Simulation summary

compound & symmetry & case & theory & energy relative to the unstrained cell [meV/atom] & mean in-plane stress, positive in tension [GPa] \\
\hline
PSc$_4$Se$_3$ & Pm$\bar{3}$m & biaxially strained by -2% in the (111) plane & PET-OMAD-S (machine-learned potential) & 5.920 & -2.566 \\